Simulation summary

Calculations on a (001) slab of perovskite InCrO$_{3}$ (slab thickness = 5.2 Å) with LDA+U (remark: not the ground state) yield an electron affinity χ of 5.0 eV.

With DFT-PBEsol, we obtain for a (010) film of K1 Li2 Sb1 (around 14 Å in thickness, indices relative to the ordered structure's axes, outermost Li exchanged for Ag) an electron affinity χ of 2.9 eV.

With PBEsol+D3(BJ), we obtain for a (001) slab of cadmium metagermanate (space group C2/c) (slab thickness = 7.9 Å) an electron affinity χ of 5.5 eV.

Calculations on a (001) slab of Cs2 Po5 (space group C2/m) (slab thickness = 5.3 Å) with HSEsol yield an electron affinity χ of 2.6 eV.

Calculations on a sheet of Al2 Se5 (space group C2/m) (layer count 4) with N12-SX yield an electron affinity χ of 3.5 eV.

With DFT-PBEsol, we obtain for a (110) slab of Fe1 Pt1 Sb2 Ti2 (space group I$\bar{4}$2d) (slab thickness = 8.5 Å) an electron affinity χ of 4.2 eV.

With DFT (r2SCAN), we obtain for the (10-10) surface of AuRhO2 (space group P63/mmc) (5.3 Å film) an electron affinity χ of 4.9 eV.

With HISS, we obtain for the (010) surface of Cd4HgS4Se (space group Cm) (4.2 Å film) an electron affinity χ of 3.6 eV.

Calculations on the (010) surface of YO2 (space group C2/m) (5.6 Å film) with DFT-PBEsol yield an electron affinity χ of 1.4 eV.

With DFT-PBEsol, we obtain for a (010) slab of Al3 Ga1 In1 Sb5 (space group Cm) (slab thickness = 8.8 Å) an electron affinity χ of 4.1 eV.

Calculations on the (11-20) surface of In3Al2Sb5 (space group R3m) (4.5 Å film) with TASK yield an electron affinity χ of 3.2 eV.

Calculations on a (010) film of iron(II) pyrophosphate (~12 Å thick, outermost Fe replaced by Sn) with DFT-PBEsol yield an electron affinity χ of 3.8 eV.

With hybrid DFT (HSE06), we obtain for a (10$\bar{1}$0) slab of Al5 N6 Sc1 (space group P31m) (slab thickness = 4.8 Å) an electron affinity χ of 3.0 eV.

Calculations on a (010) slab of Al1 Ga2 P2 Sb1 (space group Cm) (slab thickness = 8.0 Å) with PBEsol+D3(BJ) yield an electron affinity χ of 4.2 eV.

Calculations on a (001) slab of Br4 Hg1 Pb2 (space group C2/m) (slab thickness = 21.7 Å) with SOGGA yield an electron affinity χ of 4.5 eV.

With DFT (LDA), we obtain for a (010) slab of Cd1 Mg1 Se2 (space group Cm) (slab thickness = 8.5 Å) an electron affinity χ of 4.2 eV.

Calculations on the (110) surface of PbZrF6 (space group Cmme) (9.3 Å film) with r2SCAN+rVV10 yield an electron affinity χ of 3.0 eV.

Calculations on a sheet of Pt4 S3 Se5 with DFT-PBEsol (remark: doubtful) yield an electron affinity χ of 4.4 eV.

Calculations on the (11-20) surface of InAlBP3 (space group P3m1) (5.6 Å film) with rMS-RPBEl yield an electron affinity χ of 4.1 eV.

With hybrid DFT (HSE06), we obtain for a (010) slab of Be2 Mg1 Te3 (space group Cc) (slab thickness = 12.6 Å) an electron affinity χ of 3.0 eV.

With TM, we obtain for a (11$\bar{2}$0) slab of Co1 H6 Li1 Na2 (space group P$\bar{3}$m1) (slab thickness = 10.0 Å) an electron affinity χ of 2.8 eV.

Calculations on a (010) slab of Al3 As3 Ga3 P1 Sb2 (space group Cm) (slab thickness = 12.3 Å) with DFT (r2SCAN) yield an electron affinity χ of 4.1 eV.

Calculations on a (010) slab of Al1 In2 P3 (space group Cm) (slab thickness = 12.2 Å) with TASK yield an electron affinity χ of 3.7 eV.

With DFT-PBEsol, we obtain for a (110) slab of Al1 Ni1 S2 (space group I$\bar{4}$2d) (slab thickness = 3.7 Å) an electron affinity χ of 5.2 eV.